{"formula": "N dangling bond bonded to two Al and one Ga, close to the interface of Si3N4 on polar Al0.25Ga0.75N faces", "case": "0.8 Å into the Al0.25Ga0.75N from interface 2, the N face, (000-1), of Al0.25Ga0.75N against Si3N4, total charge 0, reaction: N-H + H′2 → N-H′ + HH′", "xc": "HSE", "remark": "one path at one site in one model; an end point may not be fully relaxed; the path dips below its end; not checked against measurements", "final-state energy relative to the isolated neutral passivated site and gas-phase H2 [eV]": 0.41}
{"formula": "the gas-phase ligand exchange Pt(CH3)2(CO)2 + AlCl3 → Pt(CH3)Cl(CO)2 + Al(CH3)Cl2", "xc": "CCSD(T)//ωB97X-D3(BJ)", "remark": "not checked against measurements", "ΔrH(298 K) [kJ mol⁻¹]": 44.1}
{"formula": "α-alumina", "sg": "R-3c", "case": "C_{O}-Ga_{Al}, C1-symmetric defect with net charge -2", "xc": "r²SCAN", "remark": "the structure may be metastable in r2SCAN", "bond length r(C–Ga) in the defect centre [Å]": 1.857, "total spin moment m_spin [Bohr magnetons]": 0}
{"formula": "low-density amorphous InGaZnO4 (4.75 g/cm³)", "case": "O atom (bonded to 1 In, 1 Ga and 1 Zn; to 2 In, 1 Ga and 1 Zn without the defect; 3.76 Å from the defect) at an O vacancy (charge 0; the missing O was bonded to 3 In and 1 Ga; nearest metals In at 2.0 Å, Ga at 2.0 Å, In at 2.2 Å, In at 2.5 Å and Zn at 3.5 Å)", "xc": "r²SCAN", "remark": "not checked against measurements; a learned potential made the glass; with the core hole its sign may differ", "O 1s XPS binding energy shift (initial-state approximation) referenced to the mean of all O sites in the defect-free film [eV]": -0.19, "initial-state ΔBE(O 1s) vs. the same atom without the defect [eV]": 0.00}
{"formula": "CF4 on hydroxyl-covered wurtzite ZnO (10-10) with μ1-OH, bridging OH and H2O densities of 3.0, 3.0 and 3.0 nm⁻², respectively", "case": "undissociated, 0.75 molecules/nm²", "xc": "r²SCAN+rVV10", "remark": "not checked against measurements", "E_ads (negative for stable adsorption) [eV]": -0.31}
{"formula": "SiO2 in the amorphous state", "case": "reaction Si-O + H2S → Si-SH + H-O of one molecule with one Si-O bond, breaking one 1.64 Å bond, chosen for its low saddle-point energy, between an attacked Si with 4 O ligands and a leaving O linking 2 Si at an angle of 128°", "xc": "r²SCAN+rVV10", "remark": "barely checked against measurements; a learned potential made the glass; probably about 0.2 eV too low, to judge by coupled cluster on molecules", "reaction barrier measured from the free molecule and the empty glass [eV]": 1.00, "barrier height from the molecule's lowest-energy configuration adjacent to the bond [eV]": 1.41}
{"formula": "the (212) twin boundary in MnP-type NiSi", "xc": "r²SCAN", "remark": "not checked against measurements", "grain-boundary energy γGB [J/m2]": 1.062, "V_exc per unit area [Å]": 0.22}
{"formula": "AlN(10-10) with one NH2 adsorbed at each top-layer Al site and one H at each top-layer N site", "case": "Al atom (in C4H10AlO; bonded to O and C, and to 2 N of the surface) of the adsorbed product of the step N-H* + AlMe2(OiPr) → N-AlMe(OiPr)* + CH4, areal coverage of 1.08 per square nanometer", "xc": "r²SCAN+rVV10", "remark": "the product may have lower forms", "bond distance R(Al–O) [Å]": 1.77, "bond distance R(Al–C) [Å]": 1.98, "smallest r(Al–N) to a substrate atom [Å]": 1.92, "longest adsorbate–surface Al–N bond [Å]": 1.94, "height relative to the topmost heavy atom of the surface before adsorption [Å]": 0.1}
{"formula": "wurtzite ZnO with Li on 8.33% of the cation sites and B on 8.33% of the cation sites", "case": "stress-free, one quasi-random Zn40Li4B4O48 cell", "xc": "r²SCAN", "remark": "not checked against measurements", "a-axis lattice parameter [Å]": 3.203, "unit-cell dimension along the c axis [Å]": 5.105}
{"formula": "gas-phase dissociative ionization e⁻ + ZrCp(OH) → ZrCp⁺ + OH + 2 e⁻", "xc": "ωB97M-V//ωB97X-D3(BJ)", "remark": "not checked against measurements", "thermodynamic threshold (T = 0 K) [eV]": 11.02}
{"formula": "molybdenum (Mo)", "sg": "Im-3m", "case": "isotropic in-plane tensile strain, (111) orientation, out-of-plane lattice spacing optimized", "xc": "r²SCAN", "frequency of the softest non-translational phonon mode in a small supercell under 4% biaxial strain (negative values denote imaginary modes) [THz]": 2.74}
{"formula": "hexagonal lanthanum oxide", "case": "Al_{La}, charge -1, spin 1/2, about Cs symmetry, nucleus: La with 7 O at 2.35 to 2.70 Å, 6.81 Å from the atom with the most spin", "xc": "HSE", "remark": "the cell is far too small for this state", "Voronoi atomic spin population ρ [electrons]": 0.003, "atomic d spin population ρd (PAW sphere) [electrons]": 0.002, "f component of the site's PAW-sphere spin magnetisation [electrons]": 0.001}
{"formula": "amorphous RuO2 film on Ru(0001) bearing 3.8 OH/nm² (model of the native oxide on Ru)", "case": "reaction O-[C3H9Si]* + Hf(NMe2)4 → O-Hf(NMe2)3* + [C3H9Si]NMe2 (Hf(NMe2)4 = tetrakis(dimethylamido)hafnium) at a full inhibitor layer of (dimethylamino)trimethylsilane (bound by SiMe3(NMe2) + H* → SiC3H9* + C2H7N; 2.5 per nm²), less one molecule per cell,, simulation cell cross-section 1.57 nm²", "xc": "optB88-vdW//r²SCAN+rVV10", "remark": "not checked against measurements; its electronic state is in doubt; one patch of a glass that a learned potential made; other bonds change too", "ΔE_rxn (separated reactants → separated products) [eV]": -0.91}
{"formula": "the reaction Rh(C2H4)2(Cp)* → Rh(cyclo[CCHCHCHCH])(C2H4)2* + H* on Si-terminated MnP-type RhSi(011) (axes b < a < c)", "xc": "harmonic transition-state theory on rev-vdW-DF2", "remark": "this method missed its lab check on barriers", "log10(k1/s⁻¹), forward step, T = 200 °C": 7.6, "log10(k1/s⁻¹), forward step, T = 300 °C": 8.5, "log10(k1/s⁻¹), forward step, T = 400 °C": 9.1, "log10(k_rev/s⁻¹) at 300 °C, per site at unit coverages": -1.4, "common logarithm of the reaction probability per molecule striking the surface from the gas at 300 °C": -1.7}
{"formula": "layer of (001)-oriented m-HfO2 with an amorphous SiO2 underlayer", "case": "O atom (bonded to 1 H at 0.97 Å and 2 Si at 1.74 to 1.75 Å; bonded to the added H; 6.3 Å into the amorphous SiO2 from the interface) at interstitial H (charge +1; 6.7 Å into the amorphous SiO2 from the interface) in a stack", "xc": "HSE06 ΔSCF", "remark": "atoms' shifts narrowly missed their lab check; one small model of the interface; includes this model's interface dipole", "O 1s binding energy shift with respect to the average peak position within the monoclinic HfO2 without the defect [eV]": 5.89}
{"formula": "Ru", "sg": "P63/mmc", "case": "jump of one solute Re atom into a neighboring Ru vacancy, 2.7 Å jump with fractional vector 1, 1, 0", "xc": "PBEsol + a wind-force scattering model", "remark": "the same calculation in r2SCAN missed its lab check; its sign is often wrong in transition metals", "wind effective valence times resistivity, K, with the current parallel to the atomic jump (negative sign for a wind force along the electron flow) [μΩ-cm]": 177}
{"formula": "gaseous SiHF3", "case": "name: trifluorosilane", "xc": "ωB97M-V//ωB97X-D3(BJ)", "vertical ionization energy [eV]": 14.33, "adiabatic ionization energy [eV]": 12.89}
{"formula": "an O vacancy in amorphous In-Ga oxide (In:Ga = 3:1)", "case": "180-atom sample no. 4", "xc": "r²SCAN", "remark": "a learned potential made the glass; not checked against measurements; the RPA puts such levels lower in energy", "EC − ε(+2/0) with each charge state at its lowest-energy site [eV]": -0.60}
{"formula": "polar orthorhombic (Pca21) HfO2 with Al on 6.25% of the cation sites and F on 3.12% of the anion sites", "case": "stress-free, one quasi-random Hf30Al2O62F2 cell, single domain, axis 1 the long one and 3 along the polarization as counted from fluorite", "xc": "GGA-PBEsol", "remark": "not checked against measurements", "piezoelectric strain coefficient d33 [pm/V]": -3.0, "piezoelectric strain coefficient d31 [pm/V]": -6.1, "piezoelectric strain coefficient d32 [pm/V]": 0.0, "piezoelectric strain coefficient d15 [pm/V]": -15.5, "piezoelectric strain coefficient d24 [pm/V]": 9.8, "d33,f piezo coefficient of a clamped thin film (c-axis direction) [pm/V]": -4.50}
{"formula": "Si(100)-(2×1), with one H on each dimer atom, after replacing 6.8 H per nm² by F", "case": "removal of one surface atom as SiF2(g), 1.18 nm² cell", "xc": "RPBE//r²SCAN+rVV10", "remark": "not checked against measurements; an upper bound", "E_rem, lowest value among the sites found, any ligands sourced from the surface [eV]": 3.71}
{"formula": "amorphous InGaZnO_x (In/Ga/Zn molar ratio 2/2/1)", "case": "O atom (bonded to 2 In and 2 Ga at 1.89 to 2.36 Å), quenched, defect-free, sample ID 2", "xc": "LAK on r²SCAN geometries", "remark": "such values missed their lab check; a learned potential made the glass; the sign means little, as η is near 1", "¹⁷O C_Q [MHz]": 2.84}
{"formula": "substrate-free ZrO2 film with a thickness of 8 cation layers, cut parallel to the (011) plane of the polar Pca21 crystal", "case": "polar axis along c, 1 H2O adsorbed on each surface and 1 H⁺ transferred from the positive to the negative surface per 38 Å² cell", "xc": "one-shot HSE06 on r²SCAN+rVV10 orbitals and geometries", "remark": "this method missed its lab check; sensitive to the arrangement of H; the k-mesh can miss a band edge", "IP (bulk VBM, P⁺ surface) [eV]": 8.00, "ionization energy (IE) from the bulk VBM at the face with negative polarization charge [eV]": 7.88}
{"formula": "wurtzite GaN with Ca on 16.7% of the cation sites and Ti on 16.7% of the cation sites", "case": "(0001) film at +2% biaxial strain, one quasi-random Ga32Ca8Ti8N48 cell, single domain", "xc": "r²SCAN", "remark": "not checked against measurements", "second-order elastic constant C11 [GPa]": 238, "second-order elastic constant C12 [GPa]": 106, "second-order elastic constant C13 [GPa]": 97, "second-order elastic constant C33 [GPa]": 212, "second-order elastic constant C44 [GPa]": 76}
{"formula": "Ti2Rh", "sg": "I4/mmm", "xc": "r²SCAN", "remark": "not checked against measurements", "ρ₀λ product along a (constant mean free path approximation) [×10⁻¹⁶ Ω m²]": 12.9, "ρ₀λ product along c (constant mean free path approximation) [×10⁻¹⁶ Ω m²]": 22.0, "directionally averaged resistivity–mean free path product, constant-λ approximation [×10⁻¹⁶ Ω m²]": 15.0}